Simulation summary

According to HSE12s, a film with its surfaces parallel to the (101) planes of Zr5Ga3 (with a thickness of about 7 Å) has a calculated band gap Eg of 0.00 eV.
According to MACE-MPA-0 (machine-learned potential), FeW3B4 in Pc, #7 has an incompressibility of 327 GPa.
At the optB88-vdW level, FeCo2Ni5 in Cmmm, #65 shows a magnetization M of 1.11 μB/atom.
According to HSE06, the (110) facet of Co2Pt2Cu in Imm2, #44 (4.3-Å-thick slab) (remark: doubtful: it includes the strain energy of another functional's geometry) has a specific surface energy of 1.43 J/m^2.
According to SevenNet-0 (machine-learned potential), Rb2IrO2F4 in C2/m, #12 has a lowest q = 0 optical phonon frequency ν_opt (minus sign if imaginary) of 55.09 cm⁻¹.
At the r2SCAN+D3(BJ) level, a Br-on-Se substitution (site 1 of 2) in γ-InSe in R3m, #160 (substituted fraction x = 1/14) shows a lattice parameter along the a axis of 4.047 Å, a cell length c of 25.27 Å, an average nearest-neighbor distance at the 3-coordinate dopant site of 2.837 Å and a ΔV_atom/V_atom of 1.127 %.
According to PBEsol+DMFT, Cu2NiGeS4 in Fmm2, #42 has a maximum dynamically screened moment of a d shell in the paramagnetic state of 0.522 μB, a largest equal-time local magnetic moment of any d shell of 1.078 μB and a quasiparticle mass enhancement of 1.656.
At the HSE06 level, Br substituting for I (2-fold site) in KYIn2I6 in R3 (1 in 18) shows a calculated maximum bandgap in the neighbourhood of the Fermi energy of 3.365 eV and a calculated E_gap (HOMO-LUMO) of 3.365 eV.